1. Ge(111) with one H on each top Ge atom, etch step (*Ge)3GeBr + HCl(g) → (*Ge)2GeBrCl + *GeH (HCl breaking the Ge-Ge back bond), lateral cell area of 1.25 nm²: r²SCAN+rVV10 Ge-Cl distance of the newly formed bond in the product 2.20 Å, Ge-H distance of the newly formed bond in the product 1.55 Å